Computed values

1. NbRu5PtAl5 in I-4m2, No. 119: HSEsol+SOC electronic density of states near the Fermi level (within about 0.4 eV) 0.251 states/eV per atom
2. SnHg5S6 in P2/m, No. 10: PBEsol electronic density of states near the Fermi level (within about 0.4 eV) 0.224 states/eV per atom
3. WTiSn2Se8 in C2/m, No. 12, -0.5% isotropic strain within the (001) plane: r²SCAN (remark: doubtful: the average over energy may be far from the value at the Fermi level itself, and can even change the other way) electronic density of states near the Fermi level (within about 0.4 eV) 0.455 states/eV per atom
4. RhIn3 in Pnma, at 4 GPa: OFR2 electronic density of states near the Fermi level (within about 0.4 eV) 0.399 states/eV per atom
5. Al3SbAs2 in P-3m1, No. 164, P-3m1 site ordering, fraction of unlike pairs = 17%: LDA electronic density of states near the Fermi level (within about 0.4 eV) 0.334 states/eV per atom
6. LuNi2Si3 in I4/mmm, No. 139: r²SCAN electronic density of states near the Fermi level (within about 0.4 eV) 0.442 states/eV per atom
7. Nb7Co6 in R-3m, +1.5% uniaxial strain along [11-20], other dimensions held: r²SCAN electronic density of states near the Fermi level (within about 0.4 eV) 1.022 states/eV per atom, E_strained − E_unstrained 3.257 meV/atom, longitudinal stress in uniaxial tension (+) or compression (−) 5.490 GPa
8. HfW2VO8 in C222, on the lattice of HfTi2VO8: PBEsol electronic density of states near the Fermi level (within about 0.4 eV) 0.631 states/eV per atom, spin polarisation in the vicinity of the Fermi level 18.49 %, highest spin magnetic moment among all atomic sites 1.968 μ_B
9. SrPtAl in P213, No. 198, fixed SrPtGa cell: r²SCAN electronic density of states near the Fermi level (within about 0.4 eV) 0.479 states/eV per atom
10. Cu3AsS4 in Pc, No. 7: rMS-RPBEl electronic density of states near the Fermi level (within about 0.4 eV) 0.614 states/eV per atom
11. V2PdAuS4 in P312, -0.5% uniaxial strain along [0001]: PBEsol electronic density of states near the Fermi level (within about 0.4 eV) 0.439 states/eV per atom, E_strained − E_unstrained 0.529 meV/atom, longitudinal stress in uniaxial tension (+) or compression (−) -1.965 GPa
12. FeCo2Ni9 in P4/mmm, No. 123, at 4 GPa: LDA electronic density of states near the Fermi level (within about 0.4 eV) 1.242 states/eV per atom, spin polarisation in the vicinity of the Fermi level -63.15 %, highest spin magnetic moment among all atomic sites 2.663 μ_B, magnetocrystalline anisotropy K per atom (K > 0 for an easy axis) -0.019 meV/atom, magnetocrystalline anisotropy constant K (K > 0 for an easy axis) -0.310 MJ/m³, orbital magnetic moment of the most magnetic element 0.057 μ_B
13. La4CuO7 in C2/m, No. 12, uniaxially strained by -1.6% along [100]: PBEsol electronic density of states near the Fermi level (within about 0.4 eV) 0.062 states/eV per atom, E_strained − E_unstrained 1.718 meV/atom, longitudinal stress in uniaxial tension (+) or compression (−) -2.295 GPa
14. ScPd in Cmmm, No. 65: SCAN electronic density of states near the Fermi level (within about 0.4 eV) 0.590 states/eV per atom
15. Ni2AuCuIn8 in P422, No. 89: LDA electronic density of states near the Fermi level (within about 0.4 eV) 0.428 states/eV per atom
16. Nb3Co4Ge4 in Immm, No. 71: N12 electronic density of states near the Fermi level (within about 0.4 eV) 0.716 states/eV per atom